Computed values

We ran DFT (r2SCAN) on the (051) face of CN$_4$Ta$_5$ (Amm2, #38) and found that its surface energy is 3.10 J/m2.
We ran derived from HSE06, and from the study of doping limits (r²SCAN, against HSE06's band edges) on Al$_2$C$_3$MgSi (P6$_3$mc, #186) and found that its span between the two doping limits is -0.53 eV.
We ran optB86b-vdW on tetradymite-type Sb$_2$SeTe$_2$ and found that its formation energy is -0.18 eV/atom.
When Cu$_3$Hf$_2$NaO$_6$ (C2/m, #12) is calculated with hybrid DFT (HSE06), the calculated band gap is 3.69 eV.
When the (111) face of Ge$_6$IrY$_2$ (Cmce, #64) is calculated with DFT (r2SCAN), the surface energy is 1.23 J/m2.
We ran r²SCAN+rVV10 on GaAl3Ge4As4O24 (P-3) and found that its density-of-states mass of the electrons is 0.34 mₑ, its density-of-states mass of the holes is 5.88 mₑ, its electrons' least distance to the next band, among the states near their edge is 0.70 eV, its electron mass in the lightest direction is 0.31 mₑ, its electron mass in the heaviest direction is 0.47 mₑ and its distance from the electrons' edge to the other spin's is 0.00 eV.
When the (0001) face of Li$_2$N$_8$Sc$_2$ThZr$_4$ (P$\bar{3}$m1, #164) is calculated with DFT (r2SCAN), the work function is 1.42 eV.
We ran DFT (r2SCAN) on the (11$\bar{1}$) face of CuS$_{14}$TlZn$_{12}$ (P1, #1) (remark: may be polar) and found that its surface energy is 0.63 J/m2.
We ran DFT (r2SCAN) on Ba$_5$O$_{11}$Ta$_2$ (Cmcm, #63) and found that its net magnetic moment is 0.00 μB/atom.
We ran DFT (r2SCAN) on Fe$_4$In$_2$Ti$_5$ (Cmmm, #65) (remark: the magnetic order is undecided) and found that its net magnetic moment is 0.11 μB/atom.
We ran DFT (r2SCAN) on H in an interstitial position in Al$_2$Pd$_6$Y$_3$ (Im$\bar{3}$m, #229) and found that its binding energy of one added H atom is 0.73 eV, its volume that one added H atom takes up is -4.6 Å³ and its change of the cell's net moment with one H atom added is 0.00 μB.
We ran hybrid DFT (HSE06) on AgBO2 (P21/c) and found that its calculated band gap is 3.11 eV.
We ran r²SCAN+rVV10 on Pb8Tb18RuI18 (P-3m1, trigonal) and found that its shear modulus is 12 GPa and its Young's modulus is 31 GPa.
When skutterudite Ir$_2$Sn$_3$Te$_3$ (R$\bar{3}$, #148) is calculated with the study of doping limits (r²SCAN+rVV10, against HSE06's band edges), the p-type doping limit above the valence-band top is -0.58 eV and the n-type doping limit below the conduction-band bottom is 0.22 eV.
We ran DFT (r2SCAN) on KO$_6$Th$_2$Y (P$\bar{3}$m1, #164) and found that its calculated band gap is 3.86 eV.
We ran RPBE on the (110) surface of MnIr4Ga3 (Im-3m) (slab: large) and found that its adsorption energy of O by RPBE is 0.40 eV.
When BrLa$_4$Ni$_{13}$ (R$\bar{3}$m, #166) is calculated with DFT (r2SCAN), the mean surface energy of the equilibrium shape is 0.54 J/m², the share of the equilibrium shape on its main form of face is 72 %, the flatness of the equilibrium shape is 5, the elongation of the equilibrium shape is 1, the sphericity of the equilibrium shape is 0.62 and the formation energy of a 5 nm particle is -0.242 eV per atom.
We ran DFT (r2SCAN) on the (116) surface of B2AsP (I-42d) (remark: may be polar) and found that its surface energy is 1.84 J/m2.
We ran hybrid DFT (HSE06) on BeMgN$_2$Sr (P$\bar{1}$, #2) and found that its volume is 13.1 Å³/atom.
When BeMgNaScSe$_5$Zn (Pm, #6) is calculated with HSEsol, the formation energy is -1.33 eV/atom.
When TlMgHgNbO6 (R3) is calculated with DFT (r2SCAN), the volume is 12.2 Å³/atom.
We ran DFT (r2SCAN) on Ir$_5$MnRe$_4$ (Pmma, #51) and found that its formation energy is -0.33 eV/atom.
When Cu6PtO8 (P-1) is calculated with DFT (r2SCAN), the volume is 10.8 Å³/atom.
We ran DFT (r2SCAN) on PtZn$_3$ (I4/mmm, #139) and found that its formation energy is -0.41 eV/atom.
We ran DFT (r2SCAN) on Ti8Pb3O4 (C2/m) and found that its volume is 15.0 Å³/atom.
We ran DFT (r2SCAN) on the (120) face of N$_{20}$Zr$_{19}$ (I4/m, #87) and found that its surface energy is 1.56 J/m2.
We ran r²SCAN+rVV10 on As$_5$B$_4$Ga (I$\bar{4}$m2, #119) and found that its formation energy is -0.07 eV/atom.
We ran DFT (r2SCAN) on Ca$_2$N$_3$Pa (C2/c, #15) and found that its density is 6.43 g/cm³, its energy above competing phases is 8 meV/atom and its cohesive energy is 5.82 eV/atom.
When Gd15MnO24 (C2) is calculated with DFT (r2SCAN), the volume is 15.5 Å³/atom.
We ran DFT (r2SCAN) on Na$_2$O$_8$Sr$_3$ (P$\bar{1}$, #2) and found that its depth of the self-trapped hole's level is 2.84 eV and its hole self-trapping energy is 1.30 eV.
We ran Boltzmann transport with scattering in proportion to the density of states (r²SCAN's bands fitted to HSE06's, with spin-orbit coupling) on Al$_4$C$_4$Hf (P$\bar{3}$m1, #164) (temperature: 300, bands: hse06, doping: 20) and found that its Seebeck coefficient with 10²⁰ electrons per cm³ at 300 K, with scattering in proportion to the density of states is -97 μV/K and its Seebeck coefficient with 10²⁰ holes per cm³ at 300 K, with scattering in proportion to the density of states is 177 μV/K.
When OsGe2 (C2/m) is calculated with DFT (r2SCAN), the bulk modulus is 181 GPa.